Simulation summary

LDA run on tetragonal Al2NP [P-4m2, no. 115] finished: atomic volume = 14.3 Å^3/atom